formula  system  method  calculated maximum gap around the Fermi energy [eV]  calculated electronic gap between occupied and empty levels [eV]
Y₂CI₂  Sc on the Y site in a sheet, 1 out of 14  DFT-r2SCAN  0.869  0.869